| Formula | Space group | System | Method | Remark | Result |
|---|---|---|---|---|---|
| gas-phase reaction SiMe3(CH2SiMe3) → SiMe3 + CH2SiMe3 | - | - | a collision-limit estimate on ωB97M-V//PBE0-D3(BJ) | not checked against measurements | upper bound on log10(k∞/s⁻¹) at 200 °C -22.7; upper bound on log10(k∞/s⁻¹) at 300 °C -15.1; upper bound on log10(k∞/s⁻¹) at 400 °C -9.8 |
| amorphous mixed oxide of indium, gallium and zinc in the atomic proportions 1:1:4 | - | In atom (neighbours O at 2.09, 2.10, 2.11, 2.16 and 2.22 Å; nearest metal Zn at 2.98 Å; 4.83 Å from the defect) at an O vacancy (charge +1; the missing O was bonded to 1 Ga and 2 Zn; nearest metals Ga at 1.8 Å, Zn at 2.0 Å, Zn at 2.3 Å, Zn at 3.1 Å and Zn at 3.1 Å) | LAK on r²SCAN geometries | not checked against measurements; a learned potential made the glass; the isotropic part lacks core polarization; this form is never the stable one in HSE06 | isotropic hyperfine interaction with the indium-115 nucleus 90.0 MHz; ¹¹⁵In HFCC (smallest-magnitude principal component) 87.0 MHz; ¹¹⁵In hyperfine coupling tensor principal component (intermediate in magnitude) 88.0 MHz; ¹¹⁵In A-tensor principal value (largest by absolute value) 96.0 MHz |
| Pb$_2$ZrTiO$_6$ | R3m | ruthenium incorporated on the titanium sublattice (RuTi) | DD-RSH-CAM | less sure for a partly filled d or f shell; a charge may not be stable | transition level ε(2+/3+) measured from the VBM 0.13 eV; transition level ε(2+/3+) measured down from the CBM 4.25 eV; transition level ε(+/2+) measured from the VBM 0.22 eV; transition level ε(+/2+) measured down from the CBM 4.16 eV |
| gas-phase DEA pathway from AlH$_2$(NiPr$_2$) to the fragment anion NiPr$_2$⁻ and its neutral counterpart AlH$_2$ | - | - | r²SCAN-D4//ωB97X-D3(BJ) | not checked against measurements | thermochemical threshold at 0 K 3.02 eV |
| CF$_3$CHO* on Ir(211) | - | - | rev-vdW-DF2 | - | ZPE change on adsorption 0.03 eV; Bader charge on the adsorbate (net) -0.56 e; ΔΦ upon adsorption (1 adsorbate per 1.09 nm²) 0.30 eV; harmonic ν$_{max}$ of the adsorbate 2853 1/cm |
| diamond-cubic Ge | Fd-3m | Br on Ge's site, charge +1, no free-carrier scattering, 1e20 defects/cm³ | PBEsol (partly with r²SCAN force constants) + T-matrix and Boltzmann transport | the same calculation in r2SCAN missed its lab check on dopants that give free carriers; rough, as its electronic state depends on the k-points; the host's gap nearly or wholly closes in this functional | lattice contribution to thermal conductivity at 300 K including boundary scattering with L$_b$ = 20 nm 5.40 W m⁻¹ K⁻¹; lattice contribution to thermal conductivity at 300 K including boundary scattering with L$_b$ = 100 nm 9.02 W m⁻¹ K⁻¹; lattice contribution to thermal conductivity at 300 K including boundary scattering with L$_b$ = 1000 nm 13.6 W m⁻¹ K⁻¹ |
| gaseous CaBr2 | - | name: calcium dibromide | ωB97X-D3(BJ) | - | zero point energy (ZPE) 0.039 eV |
| bixbyite In2O3 | Ia-3 | Ge on In's site, on the 8a site with 6 O neighbours at a mean 2.18 Å | DFT-HSE06 | a further charge may be stable; this method missed its lab check | most positive thermodynamically stable charge state 1 e; lower limit of the stable charge states 0.00 e |
| the gas-phase reaction Ru(C2H5)Cp(CO) + SiH(OSiH3)3 → RuH(Si(OSiH3)3)(C2H5)Cp(CO) | - | second reactant: a molecular model of a hydride; surface modeled: silica | transition-state theory with Eckart tunneling on PW6B95-D3(BJ)//ωB97X-D3(BJ) | not checked against measurements | common logarithm of the high-pressure limiting rate coefficient in cm³ molecule⁻¹ s⁻¹ at 100 °C -19.9; common logarithm of the high-pressure limiting rate coefficient in cm³ molecule⁻¹ s⁻¹ at 200 °C -19.0; common logarithm of the high-pressure limiting rate coefficient in cm³ molecule⁻¹ s⁻¹ at 300 °C -18.4; common logarithm of the high-pressure limiting rate coefficient in cm³ molecule⁻¹ s⁻¹ at 400 °C -18.0 |
| amorphous mixed oxide of indium, gallium and zinc in the atomic proportions 2:2:1 | - | O atom (bonded to 1 In and 2 Ga; 3.34 Å from the defect) at interstitial H (charge -1; as H on metal; nearest metals Ga at 1.5 Å, Ga at 2.5 Å, In at 2.6 Å, In at 3.0 Å and In at 3.1 Å) | HSE06 on r²SCAN geometries | such values missed their lab check; a learned potential made the glass; usually not the lowest form at this charge; includes a lasting rearrangement of the glass | C_Q(¹⁷O) 2.70 MHz |
| Rh(cyclo[CCHCHCHCH])(C$_2$H$_4$)$_2$* on the Rh(111) surface | - | - | rev-vdW-DF2 | - | Bader charge on the adsorbate (net) -0.08 e; ΔΦ upon adsorption (1 adsorbate per 1.57 nm²) -1.00 eV; harmonic ν$_{max}$ of the adsorbate 3119 1/cm |
| gaseous Ge(OtBu)4 | - | - | PBE0-D3(BJ) | - | μ 0.01 D; orbital energy of the HOMO -7.69 eV; calculated E$_{LUMO}$ − E$_{HOMO}$ 7.43 eV; zero point energy 1325.8 kJ/mol; standard molar entropy at 298 K 731 J/(mol K); harmonic vibrational frequency of the most intense IR band 992 1/cm |
| Al(CH$_3$)$_3$Cl(ads) → Al(CH$_3$)$_3$(ads) + Cl(ads) on IrAl(110) with mixed Al/Ir termination | - | - | optB88-vdW//rev-vdW-DF2 | this method puts whole depositions too far uphill; a bond is so stretched that an adsorbate may be little more than its pieces | surface reaction energy ΔE, each adsorbate in its own cell -0.49 eV |
| the reaction cyclo[CH(SiH3)CHCHCHCH]* → (Cp)* + SiH3* on Sc/Si-terminated ScSi(010) (axes c < a < b) | - | - | RPBE//rev-vdW-DF2 | - | transition-state energy relative to the gas-phase reactant -0.51 eV |
| Σ13 (31-40)[0001] symmetric tilt grain boundary in hcp Zr | - | - | PBEsol + Landauer transport | the same calculation in r2SCAN missed its lab check; may depend on the cell's size | specific resistance 2.40 fΩ m²; average reflection probability R 55.2 %; Landauer–Büttiker conductance per unit area 0.2300 ×10¹⁵ S/m² |
| one P-for-Si substitution 4.5 Å deep in IrSi(011) with Si termination | - | axes b < a < c | rev-vdW-DF2 | this method missed its lab check on pure metals | formation energy of substitutional P at the Si site relative to PH$_3$(g) − 3/2 H$_2$(g) and Si(s) 0.01 eV |